First-principles data

We ran DFT (r2SCAN) on the half-Heusler TiNiSb(110) surface and found that its E<sub>ads</sub>(H) from r2SCAN is -0.88 eV, its E<sub>ads</sub>(N) from r2SCAN is -1.85 eV and its r²SCAN adsorption energy difference ΔE_H* − ΔE_N* is 0.97 eV.

We ran DFT (r2SCAN) on the (010) surface of Li3Au5 (space group Cmmm) (slab: large) and found that its E<sub>ads</sub>(H) from r2SCAN is -0.36 eV, its E<sub>ads</sub>(S) from r2SCAN is -2.03 eV and its r²SCAN adsorption energy difference ΔE_H* − ΔE_S* is 1.67 eV.

When the Cu<sub>2</sub>Ni<sub>8</sub>Te<sub>9</sub>(001) surface (space group P4) (slab: large) is calculated with DFT (r2SCAN), the E<sub>ads</sub>(H) from r2SCAN is -0.61 eV, the E<sub>ads</sub>(S) from r2SCAN is -2.30 eV and the r²SCAN adsorption energy difference ΔE_H* − ΔE_S* is 1.69 eV.

When the Pd<sub>2</sub>Te<sub>3</sub>(0001) surface (space group R-3) (slab: large) is calculated with DFT (r2SCAN), the E<sub>ads</sub>(H) from r2SCAN is 0.16 eV, the ΔE_CO* (r2SCAN) is -1.27 eV and the r2SCAN adsorption energy of H relative to that of CO is 1.43 eV.